When Li<sub>2</sub>InGaO<sub>4</sub> (I-4) is calculated with RPA@r2SCAN, the heat of formation is -2.07 eV/atom.